Q: What does r2SCAN give for strontium replacing barium in Ba₂Au₃SnSb₄ [C222] (1 out of 6)?
A: The energy of substitution is 0.56 eV.

Q: What does HSE06 give for the (100) facet of orthorhombic AgInSe₂ (3.7 Å thin film)?
A: The surface energy γ is 0.25 J/m².

Q: What does r2SCAN give for nickel replacing iridium in VMnIr₂ [P4/mmm] (1 out of 16) (remark: doubtful)?
A: The energy of substitution is 0.55 eV.

Q: What does MS1 give for BaSrAg₂Sb₂Se₆ [Pm]?
A: The effective mass of electrons is 0.28 m₀.

Task: estimate the EAM (force field) result for Ti₃WNi₂ [P4/mmm] (remark: doubtful: it relaxed to a cell whose proportions differ from the given one's by over 8%; without LO-TO splitting).
Answer: highest Γ-point phonon frequency 264 cm-1

Task: estimate the HSE06 result for strontium replacing barium in Ba₂CaAl₂P₄ [C2/m] (doped with 25% strontium).
Answer: calculated largest gap near EF 1.053 eV and calculated gap between the highest occupied and lowest unoccupied levels 1.053 eV

Task: estimate the r2SCAN result for the (110) facet of Hf₂Pt₂InSb [I-42d] (4.5 Å thin film) (remark: doubtful: the gap is so narrow that the bands may be crossed or inverted).
Answer: calculated Eg 0.10 eV

Q: What does PBEsol give for germanium replacing gallium in HfCoNiGa [F-43m] (1 out of 8) (remark: doubtful)?
A: The total spin moment ms of the cell is 0.000 Bohr magnetons.

Task: estimate the BLYP result for Cd substituting for In (site 1 of 5) in Cu11In9 [P2/m] (1 in 18) (remark: doubtful: it includes the strain energy of another functional's geometry).
Answer: energy of substitution -0.42 eV

Task: estimate the mBEEF result for Zr₃S [I-4] (remark: doubtful: it includes the strain energy of another functional's geometry).
Answer: E_form -0.82 eV atom⁻¹

Q: What does HSE06 give for molybdenum replacing niobium in NbVO₅ [Pmn2₁] (doped with 12.5% molybdenum) (remark: doubtful: differences from other cells or methods may come from unequal k-meshes, smearings or other settings)?
A: The maximum spin magnetic moment on a single atom is 0.741 Bohr magnetons.

Q: What does r2SCAN give for the (11-20) facet of Zr₂GaN [R3m] (9.7 Å thin film)?
A: The surface energy γ is 1.81 J/m².